Relaxed structures from a DFT study of a free-standing (100) film of 3 cation layers cut from tetragonal (P42/nmc) Hf0.5Zr0.5O2; indexed on a 3.6 × 3.6 × 5.2 Å cell, Hf and Zr in alternate planes, bare

They can include metastable forms, forms that only their symmetry keeps from distorting, and reference structures, such as a clean host or a free molecule. Many lattices were held, and may come from another functional. Learned potentials proposed many of the starting structures, and made any amorphous part.

A film (3 Hf, 12 O and 3 Zr atoms), relaxed in r2SCAN+rVV10:
18
Lattice="5.1805 0 0 0 7.1601 0 0 0 19.2" pbc="T T F"
O 2.065 5.515 7.007
O 4.351 0.652 7.442
O 1.705 1.872 7.49
Zr 2.484 3.769 7.801
O 4.38 3.51 8.01
Hf 2.592 7.156 7.992
Hf 5.16 1.794 8.775
O 3.459 5.911 9.388
O 1.413 3.55 9.528
O 1.096 0.069 9.57
O 3.405 1.533 9.88
Zr 0.029 5.361 10.416
Hf 2.579 3.231 11.193
O 4.453 3.707 11.212
Zr 2.682 7.128 11.223
O 1.838 5.199 11.557
O 4.48 6.587 11.757
O 2.115 1.632 12.193

A film (3 Hf, 12 O and 3 Zr atoms), relaxed in r2SCAN+rVV10:
18
Lattice="5.1805 0 0 0 7.1601 0 0 0 19.2" pbc="T T F"
O 3.14 1.703 7.019
O 0.868 5.877 7.5
O 3.326 5.31 7.834
Zr 2.441 3.304 7.897
Hf 2.289 0.075 7.993
O 1.041 1.763 8.26
Zr 4.934 5.353 9.099
O 3.848 3.249 9.337
O 3.779 0.295 9.509
O 1.254 3.845 9.699
O 1.185 6.857 9.867
Hf 0.092 1.775 10.095
O 3.978 5.346 10.94
Hf 2.738 3.64 11.218
Zr 2.589 6.896 11.315
O 1.681 1.738 11.371
O 4.147 2.271 11.696
O 1.885 5.289 12.181
